DFT results

With ωB97M-V//ωB97X-D3(BJ), we obtain for ZnCl2 + SiH2Cl2 → Zn(SiHCl2)Cl + HCl (silylation, gas phase) (remark: not checked against measurements) an activation enthalpy ΔH‡ at 298 K for the singlet pathway from isolated reactants of 176.6 kJ mol⁻¹. With ωB97M-V//PBE0-D3(BJ), we obtain for the gas-phase reaction Se(OiPr)2 + H2O → Se(OH)(OiPr) + iPrOH (remark: not checked against measurements; the barrier from the reactants' complex may be much higher) a ΔH^‡ at 298 K for one step, referenced to isolated reactants of 118.9 kJ mol⁻¹, a G_TS − ΣG(separated reactants) at 298 K and 1 bar, one step of 164 kJ mol⁻¹, a G_TS − ΣG(separated reactants) at 500 K and 1 bar, one step of 195 kJ mol⁻¹ and a G_TS − ΣG(separated reactants) at 700 K and 1 bar, one step of 227 kJ mol⁻¹. With CCSD(T)//PBE0-D3(BJ), we obtain for the gas-phase reaction Se(SiMe3)2 + H2O → Se(SiMe3)(OH) + SiHMe3 (remark: not checked against measurements; the barrier from the reactants' complex may be much higher) a ΔH^‡ at 298 K for one step, referenced to isolated reactants of 401.8 kJ mol⁻¹. Calculations on the gas-phase reaction W(NEt2)5 → W(NHEt)(NEt2)4 + C2H4 with ωB97M-V//PBE0-D3(BJ) (remark: not checked against measurements) yield an enthalpy of activation, ΔH‡, at T = 298 K for one step of 272.1 kJ mol⁻¹, a Gibbs activation energy of the one-step reaction at 298 K and 1 bar of 271 kJ mol⁻¹, a Gibbs activation energy of the one-step reaction at 500 K and 1 bar of 270 kJ mol⁻¹ and a Gibbs activation energy of the one-step reaction at 700 K and 1 bar of 269 kJ mol⁻¹. With ωB97M-V//PBE0-D3(BJ), we obtain for the gas-phase reaction BH2Br → BH + HBr (remark: not checked against measurements; the saddle lies below the separated products) an enthalpy of activation, ΔH‡, at T = 298 K for one step of 418.3 kJ mol⁻¹, a Gibbs activation energy of the one-step reaction at 298 K and 1 bar of 410 kJ mol⁻¹, a Gibbs activation energy of the one-step reaction at 500 K and 1 bar of 404 kJ mol⁻¹ and a Gibbs activation energy of the one-step reaction at 700 K and 1 bar of 398 kJ mol⁻¹. With ωB97M-V//PBE0-D3(BJ), we obtain for the gas-phase reaction InH2(NEtMe) → InH + HNEtMe (remark: not checked against measurements) an enthalpy of activation, ΔH‡, at T = 298 K for one step of 204.1 kJ mol⁻¹, a Gibbs activation energy of the one-step reaction at 298 K and 1 bar of 203 kJ mol⁻¹, a Gibbs activation energy of the one-step reaction at 500 K and 1 bar of 202 kJ mol⁻¹ and a Gibbs activation energy of the one-step reaction at 700 K and 1 bar of 203 kJ mol⁻¹. Calculations on the gas-phase reaction BHCl2 → BCl + HCl with r2SCAN-D4//PBE0-D3(BJ) (remark: the same calculation in ωB97M-V missed its lab check on main-group barriers; the saddle lies below the separated products) yield a ΔH‡ at 298 K for one step of 340.1 kJ mol⁻¹. Calculations on the gas-phase reaction MoF6 + cyclo[NHSiH2NHSiH2] → Mo(NHSiH2NHSiH2F)F5 (second reactant: a molecular model of a silazane ring of two Si; surface modeled: silicon nitride) with r2SCAN-D4//ωB97X-D3(BJ) (remark: not checked against measurements; a structure keeps a stray imaginary mode) yield an activation enthalpy ΔH‡ at 298 K for the singlet pathway from isolated reactants of -17.9 kJ mol⁻¹.